Task: estimate the PBEsol result for triclinic RhIr3P8 [P1].
Answer: formation energy per atom -0.78 eV atom⁻¹

Task: estimate the LDA result for trigonal Ag7AuCu [P312] (remark: doubtful: it includes the strain energy of another functional's geometry).
Answer: formation energy per atom 0.04 eV atom⁻¹

Task: estimate the LDA result for BC2V6 [R-3] (remark: doubtful: it includes the strain energy of another functional's geometry).
Answer: formation energy per atom -0.37 eV atom⁻¹

Task: estimate the PBEsol result for monoclinic ordered Cd0.2Zn0.8Se0.3S0.5Te0.2 [C2].
Answer: formation energy per atom -0.62 eV atom⁻¹

Q: What does PBEsol give for rhombohedral Al7Ta6 [R-3m]?
A: The formation energy per atom is -0.24 eV atom⁻¹.

Task: estimate the MACE-MPA-0 (machine-learned potential) result for monoclinic Bi4RuMn [P2/m].
Answer: formation energy per atom 0.12 eV atom⁻¹

Task: estimate the PBEsol result for cubic AlIrRuZr [F-43m].
Answer: formation energy per atom -0.87 eV atom⁻¹

Q: What does r2SCAN+SOC give for BaAgP [P63/mmc]?
A: The formation energy per atom is -0.89 eV atom⁻¹.

Task: estimate the r²SCAN result for Ga2Al3PAs4 [Imm2].
Answer: formation energy per atom -0.57 eV atom⁻¹

Task: estimate the PBEsol result for orthorhombic InAgSr3 [Cmcm].
Answer: formation energy per atom -0.27 eV atom⁻¹

Q: What does PET-OMAD-S (machine-learned potential) give for rhombohedral Sn3ZnAu3 [R-3]?
A: The formation energy per atom is -0.11 eV atom⁻¹.

Task: estimate the HSE06 result for ZrAg5 [P4/mmm] (remark: doubtful: it includes the strain energy of another functional's geometry).
Answer: formation energy per atom 0.03 eV atom⁻¹

Q: What does HSE06 give for monoclinic ordered MoSe0.5Te1.5 [Cm] (remark: doubtful: it includes the strain energy of another functional's geometry)?
A: The formation energy per atom is -0.42 eV atom⁻¹.

Q: What does r2SCAN+D3(BJ) give for SnSSe [C2/m]?
A: The formation energy per atom is -0.51 eV atom⁻¹.

Q: What does r2SCAN+SOC give for Pd6AuZn2 [Fmmm] (remark: doubtful: it includes the strain energy of another functional's geometry)?
A: The formation energy per atom is -0.32 eV atom⁻¹.

Q: What does PBEsol give for trigonal Zn6IrCa2 [P-3m1]?
A: The formation energy per atom is -0.29 eV atom⁻¹.

Task: estimate the optB88-vdW result for orthorhombic Mo2WTa2 [Fmm2] (remark: doubtful: it includes the strain energy of another functional's geometry).
Answer: formation energy per atom -0.09 eV atom⁻¹

Q: What does HSE06 give for hexagonal GaSc3O [P63/mmc] (remark: doubtful: it includes the strain energy of another functional's geometry)?
A: The formation energy per atom is -1.53 eV atom⁻¹.

Task: estimate the PBEsol+D3(BJ) result for orthorhombic ordered Ga2S2Te0.25Se0.75 [Pmm2] (remark: doubtful: it includes the strain energy of another functional's geometry).
Answer: formation energy per atom -0.72 eV atom⁻¹

Q: What does r2SCAN+D3(BJ) give for a nanosheet of trigonal TeAsCl [P3m1] (1 layer thick)?
A: The formation energy per atom is -0.29 eV atom⁻¹.

Q: What does r²SCAN give for orthorhombic ordered BaMg0.25Zn0.75Ge [Imm2]?
A: The formation energy per atom is -0.57 eV atom⁻¹.

Q: What does rev-vdW-DF2 give for a sheet of ZrPtSe2Te2 [Cm] (1 layer)?
A: The formation energy per atom is -0.63 eV atom⁻¹.

Task: estimate the PET-OMAD-S (machine-learned potential) result for tetragonal PbSnBe2Sb4 [I-4].
Answer: formation energy per atom 0.09 eV atom⁻¹

Q: What does HSE06 give for monoclinic ordered Ba1.5Ca0.5AuO2Cl [Pm]?
A: The formation energy per atom is -2.14 eV atom⁻¹.